{"compound": "plasma-free ALD of Ru on Ru(0001) with cyclopentadienyl(methyl)ruthenium dicarbonyl dosed first and HCOOH second", "system": "doses: 10 Pa for 2 s then 100 Pa for 10 s, with 5 s purges", "method": "a mean-field microkinetic model on optB88-vdW//rev-vdW-DF2 (worse than guessing on published processes)", "remark": "this model missed its lab check; the model has no sink for the precursor's carbon, so any that stays limits growth; no growth of Ru, with solid C favoured; that may be false, as this functional puts deposition too far uphill", "net Ru growth per cycle (100 °C) [atoms/nm²]": 0.00, "net Ru growth per cycle (200 °C) [atoms/nm²]": 0.00, "net Ru growth per cycle (300 °C) [atoms/nm²]": 0.00}